Computed values

At the r2SCAN+D3(BJ)+SOC level, the (001) surface plane of Ca2In2Bi3 intermetallic (C2/m) (thickness t = 10.5 Å) shows a work function Φ of 4.09 eV.